First-principles data

Compound & Symmetry & System & Theory & Remark & Result & expt. \\
\hline
Hg$_3$MgS$_2$Se$_2$ & R3m & -2% isotropic strain within the (0001) plane & PBEsol & - & reflectance at 589 nm 27.83 %; refractive index at 589 nm 3.075; extinction coefficient k at 589 nm 0.662; refractive index at 193 nm 2.078; extinction coefficient k at 193 nm 1.669 & - \\
Sc$_2$Ca$_3$O$_7$ & I4/mmm & cell parameters taken from Ba$_3$Sc$_2$O$_7$ & PBEsol & - & reflectance at 589 nm 2.761 %; refractive index at 589 nm 1.379; extinction coefficient k at 589 nm 0.114; refractive index at 193 nm 1.877; extinction coefficient k at 193 nm 1.004 & - \\
graphite (C) & P6$_3$/mmc & uniaxially strained by +0.75% along [1-100] & MS2 & - & reflectance at 589 nm 27.39 %; refractive index at 589 nm 2.510; extinction coefficient k at 589 nm 1.227; refractive index at 193 nm 0.796; extinction coefficient k at 193 nm 0.585 & unstrained C (graphite, P63/mmc): refractive index = 2.5 (at 589 nm) \\
MgHf4Co5 & P4/mmm & - & PBEsol & - & reflectance at 589 nm 52.27 % & - \\
CeOF & P4/nmm & - & PBEsol & - & reflectance at 589 nm 8.803 %; refractive index at 589 nm 1.382; extinction coefficient k at 589 nm 0.623; refractive index at 193 nm 2.148; extinction coefficient k at 193 nm 0.187 & - \\
Sn$_2$PN$_3$ & P2$_1$ & - & revTPSS & - & reflectance at 589 nm 37.10 %; refractive index at 589 nm 3.408; extinction coefficient k at 589 nm 1.498; refractive index at 193 nm 2.102; extinction coefficient k at 193 nm 2.080 & - \\
TiNiAl3 & P3m1 & - & r²SCAN & - & reflectance at 589 nm 43.95 %; refractive index at 589 nm 2.683; extinction coefficient k at 589 nm 2.362; refractive index at 193 nm 1.333; extinction coefficient k at 193 nm 2.615 & - \\
In5GaAs3Sb3 & Pmm2 & -0.75% biaxial strain in the (100) plane & r²SCAN & - & reflectance at 589 nm 38.88 %; refractive index at 589 nm 3.963; refractive index at 193 nm 0.957; extinction coefficient k at 193 nm 2.250 & - \\
SnZnMgO$_4$ & Cm & - & HSE06+BSE & - & reflectance at 589 nm 10.56 %; refractive index at 589 nm 1.963 & - \\
NiCoFe$_6$ & P-6m2 & - & PBEsol & - & reflectance at 589 nm 74.86 %; refractive index at 589 nm 3.719; extinction coefficient k at 589 nm 6.074; refractive index at 193 nm 1.449; extinction coefficient k at 193 nm 2.390 & - \\
Pd5ZnBi & P4/mmm & +3% biaxial strain in the (001) plane & PBEsol & - & reflectance at 589 nm 65.11 %; refractive index at 589 nm 2.450; extinction coefficient k at 589 nm 4.023; refractive index at 193 nm 1.284; extinction coefficient k at 193 nm 1.597 & - \\
V$_6$GeSi & Pm-3 & P = 6 GPa & LDA & - & reflectance at 589 nm 60.23 %; refractive index at 589 nm 3.729; extinction coefficient k at 589 nm 3.891; refractive index at 193 nm 1.657; extinction coefficient k at 193 nm 2.297 & - \\
Ti$_4$N$_5$ & I4/m & - & r²SCAN & - & reflectance at 589 nm 39.99 %; refractive index at 589 nm 3.613; refractive index at 193 nm 2.181; extinction coefficient k at 193 nm 1.973 & - \\
SnAuPd & F-43m & cell parameters taken from AgAuSn & r²SCAN & - & reflectance at 589 nm 58.24 %; refractive index at 589 nm 1.405; extinction coefficient k at 589 nm 2.770; refractive index at 193 nm 1.112; extinction coefficient k at 193 nm 1.695 & - \\
PtPdSi$_2$ & P4mm & - & r²SCAN & - & reflectance at 589 nm 47.39 %; refractive index at 589 nm 3.692; extinction coefficient k at 589 nm 2.461; refractive index at 193 nm 2.021; extinction coefficient k at 193 nm 2.263 & - \\
Zn4HgO5 & I4/m & - & PBEsol & - & reflectance at 589 nm 23.87 %; refractive index at 589 nm 2.828; extinction coefficient k at 589 nm 0.453; refractive index at 193 nm 1.988; extinction coefficient k at 193 nm 1.040 & - \\
CuSbSn & R-3m & - & AM05 & - & reflectance at 589 nm 85.05 %; refractive index at 589 nm 1.083; extinction coefficient k at 589 nm 4.964; refractive index at 193 nm 0.707; extinction coefficient k at 193 nm 2.181 & - \\
PdIn & Pm-3m & +3.6% biaxial strain in the (110) plane & PBEsol & - & reflectance at 589 nm 53.96 %; refractive index at 589 nm 1.829; extinction coefficient k at 589 nm 2.809; refractive index at 193 nm 1.298; extinction coefficient k at 193 nm 2.168 & - \\
Ga$_5$AuCo$_4$ & P4/mmm & - & r²SCAN & - & reflectance at 589 nm 48.67 %; refractive index at 589 nm 2.769; extinction coefficient k at 589 nm 2.716; refractive index at 193 nm 2.225; extinction coefficient k at 193 nm 2.502 & - \\
In$_2$PdF$_5$ & P4/mmm & (001) in-plane biaxial strain of +2%, no out-of-plane cell relaxation & PBEsol & doubtful: the k-mesh, or the interpolation on it, may be too coarse & reflectance at 589 nm 5.511 %; refractive index at 589 nm 1.600; extinction coefficient k at 589 nm 0.114 & - \\
PbInCo$_2$Ir$_2$Hf$_2$ & P-4m2 & - & r²SCAN & - & reflectance at 589 nm 48.20 %; refractive index at 589 nm 4.866; extinction coefficient k at 589 nm 1.780; refractive index at 193 nm 1.728; extinction coefficient k at 193 nm 2.541 & - \\
Pb$_7$Si$_2$C$_3$ & P3m1 & - & OFR2 & - & reflectance at 589 nm 59.10 %; refractive index at 589 nm 2.337; extinction coefficient k at 589 nm 3.424; refractive index at 193 nm 1.145; extinction coefficient k at 193 nm 1.932 & - \\
Ag2CuSiO4 & I-4 & - & PBEsol & - & reflectance at 589 nm 9.564 %; refractive index at 589 nm 1.691; extinction coefficient k at 589 nm 0.487; refractive index at 193 nm 2.184; extinction coefficient k at 193 nm 0.819 & - \\
Ni$_2$PdB & Cmcm & +1% isotropic strain within the (001) plane & PBEsol & - & reflectance at 589 nm 63.72 %; refractive index at 589 nm 2.167; extinction coefficient k at 589 nm 3.723; refractive index at 193 nm 1.518; extinction coefficient k at 193 nm 1.786 & - \\